When a Ga-on-Zn substitution (site 1 of 5) in CuZn15 [P-6m2, no. 187] (sublattice concentration 1/45) is calculated with r2SCAN+rVV10 (remark: doubtful), the substitution energy is 0.42 eV.
When a Ti-on-Zr substitution in ZrInSb2 [Amm2, no. 38] (sublattice concentration 1/6) is calculated with r2SCAN+rVV10, the substitution energy is 1.11 eV.
When a Ca-on-Cd substitution in rock-salt cadmium sulfide (sublattice concentration 1/16) is calculated with PBEsol, the substitution energy is -3.26 eV.
We ran HSE06 on a Hf-on-Sc substitution in ScRhAu2 [P4/mmm, no. 123] (sublattice concentration 1/8) and found that its substitution energy is 0.74 eV.
When Bi substituting for Nb in Li3LaNb4O12 [Im-3] (1 in 8) is calculated with PBEsol, the substitution energy is 4.81 eV.
We ran PBEsol on a Ga-on-Si substitution in W2Mo4C5Si [P3m1, no. 156] (sublattice concentration 1/4) and found that its substitution energy is 0.22 eV.
When a Li-on-Zn substitution in W2Rh9Zn [P4/mmm, no. 123] (sublattice concentration 1/4) is calculated with r2SCAN+D3(BJ)-ATM, the substitution energy is 0.51 eV.
We ran PBEsol on a Sb-on-Si substitution (site 2 of 3) in GeSi7 [I-42m, no. 121] (sublattice concentration 1/28) and found that its substitution energy is 0.86 eV.